Calculated properties

- Co1 La8 Pd1 Rh2 (space group No. 10): r2SCAN mean atomic volume 32.1 A^3/atom
- eta-carbide W6Co6C: r2SCAN mean atomic volume 12.4 A^3/atom
- Ag2 Au3 In1 (space group No. 59): r2SCAN mean atomic volume 18.0 A^3/atom
- Cs3 Pr2 Tb1 Te6 (space group No. 12): r2SCAN+rVV10 mean atomic volume 40.8 A^3/atom